DFT results

HSE gives nitrogen at the oxygen position adjacent to nitrogen at the oxygen position (N_O–N_O) in corundum (aluminum(III) oxide) (spin-1 center in the +2 charge state, symmetry close to C1) a combined contribution of all aluminum atoms to the net spin magnetisation of 0.19 electrons, a combined contribution of all nitrogen atoms to the net spin magnetisation of 1.60 electrons and a combined contribution of all oxygen atoms to the net spin magnetisation of 0.22 electrons. DD-PBE0 on HSE06 geometries gives N on Al's site in wurtzite AlN (P63mc) (charge -1, spin 1/2, about Cs symmetry) a combined contribution of all aluminum atoms to the net spin magnetisation of 0.08 electrons and a combined contribution of all nitrogen atoms to the net spin magnetisation of 0.92 electrons.